{"formula": "SiO adsorbed on the (10-12) facet of TaSi2 with Si as the terminating layer", "xc": "detailed balance with unit sticking on optB88-vdW//rev-vdW-DF2", "remark": "the same calculation in rev-vdW-DF2 missed its lab check on binding energies", "log10 of the rate constant for desorption in s⁻¹ at 200 °C": -10.2, "log10 of the rate constant for desorption in s⁻¹ at 300 °C": -5.6, "log10 of the rate constant for desorption in s⁻¹ at 400 °C": -2.3}
{"formula": "gaseous RhCl(PF3)2", "case": "name: chlorobis(trifluorophosphine)rhodium", "xc": "binary-encounter-Bethe (BEB) theory on Hartree-Fock orbitals with an ωB97M-V threshold", "remark": "not checked against measurements; Hartree-Fock's electronic state may differ from DFT's", "total ionization cross section at an incident electron energy of 10 eV [Å²]": 0.0903, "total ionization cross section at an incident electron energy of 12 eV [Å²]": 0.532, "total ionization cross section at an incident electron energy of 15 eV [Å²]": 1.82, "total ionization cross section at an incident electron energy of 20 eV [Å²]": 4.23, "total ionization cross section at an incident electron energy of 30 eV [Å²]": 9.24, "total ionization cross section at an incident electron energy of 50 eV [Å²]": 14.7}
{"formula": "the gas-phase reaction GaF3(NMe3) → GaF3 + NMe3", "xc": "a collision-limit estimate on ωB97M(2)//PBE0-D3(BJ)", "remark": "not checked against measurements", "log10 of the upper limit to the high-pressure-limit rate constant (s⁻¹) at 200 °C": -2.0, "log10 of the upper limit to the high-pressure-limit rate constant (s⁻¹) at 300 °C": 1.6, "log10 of the upper limit to the high-pressure-limit rate constant (s⁻¹) at 400 °C": 4.0}
{"formula": "RuSi", "sg": "Pm-3m", "case": "free-standing wire, 0.78 nm across and running along [110],, 16-atom Ru8Si8 repeat unit, axial transport at 300 K", "xc": "PBEsol on rescaled r2SCAN geometries", "remark": "not checked against measurements", "ballistic conductance G_b with E_F shifted by -0.2 eV [G₀]": 5.26, "ballistic conductance G_b with E_F shifted by -0.1 eV [G₀]": 6.02, "ballistic conductance G_b with E_F shifted by +0.1 eV [G₀]": 5.05, "ballistic conductance G_b with E_F shifted by +0.2 eV [G₀]": 4.27}
{"formula": "monoclinic Ga2O3", "case": "N(O)–N(O) complex, lowest formation energy configuration for each q", "xc": "HSE06", "remark": "the pair may not be bound; not checked against measurements", "shift of the defect formation energy on -1.5% hydrostatic volume change, q = -2, Fermi level pinned at the valence band maximum [meV]": 138, "shift of the defect formation energy on +1.5% hydrostatic volume change, q = -2, Fermi level pinned at the valence band maximum [meV]": -137, "change in defect formation energy at -2% biaxial strain in the (001) plane for charge state -2, with the Fermi level at the VBM [meV]": 284, "change in defect formation energy at +2% biaxial strain in the (001) plane for charge state -2, with the Fermi level at the VBM [meV]": -472, "strain-induced shift in formation energy for charge state q = -2 with E_F at the valence band maximum, uniaxial stress along [100], ε = -1% [meV]": 54, "strain-induced shift in formation energy for charge state q = -2 with E_F at the valence band maximum, uniaxial stress along [100], ε = +1% [meV]": -59}
{"formula": "W", "sg": "Im-3m", "case": "randomly distributed C interstitials, 3.0 defects per 100 lattice sites", "xc": "r2SCAN on PBEsol geometries", "approximate W share of the projected DOS at the Fermi level [%]": 99, "approximate C share of the projected DOS at the Fermi level [%]": 1}
{"formula": "diamond cubic Si", "case": "V(Si)–Cl(i) complex, total spin moment of 0 μB in the +1 charge state and 1 μB in the 0 charge state", "xc": "HSE06", "remark": "may be a broken-symmetry spin state", "mass-weighted structural difference ΔQ = (Σ m_i ΔR_i²)^½ between charge states +1 and 0 [amu^½ Å]": 2.91, "largest atomic displacement between the +1 and 0 charge states [Å]": 0.40}
{"formula": "aqueous cleavage of the Si-H bond of Si(SiH3)(NH2)(OH)-H (a cluster model of silicon with nitrogen) by F⁻", "case": "associative pathway, 3 additional explicit waters, etchant concentration 1 mol/L", "xc": "ωB97M-V/SMD//B3LYP-D4", "remark": "this method missed its lab check", "electronic energy of the reactant complex relative to the isolated reactants [kJ mol⁻¹]": -45.6, "electronic energy of the Si–F bond-forming first transition state with respect to the separated reactants [kJ mol⁻¹]": 0.1, "electronic energy of adduct IM1 with respect to the separated reactants [kJ mol⁻¹]": -45.6, "electronic energy of the second transition state (hydrogen transfer) with respect to the isolated reactants [kJ mol⁻¹]": -13.8, "electronic energy of the second intermediate (adduct) relative to the isolated reactants [kJ mol⁻¹]": -42.0, "electronic energy at the third saddle point (forming Si···O bond) with the separated reactants taken as zero [kJ mol⁻¹]": -10.3}